r²SCAN+rVV10 gives Ta(NtBu)(NEt2)3 adsorbed on fluorinated monoclinic ZrO2(-111), with 18.0 F per nm² (not dissociated, surface concentration 0.56E14 cm-2) (remark: the surface is metastable, as it has a lower form; a bond of the surface opens) a shortest H_ads–Zr_surf bond distance of 2.23 angstrom, a shortest N_ads–Zr_surf bond distance of 2.19 angstrom, a largest change in d(Ta–N) from the free to the adsorbed molecule of 0.220 angstrom, a largest change in d(C–N) from the free to the adsorbed molecule of 0.056 angstrom and a largest change in d(C–H) from the free to the adsorbed molecule of 0.016 angstrom.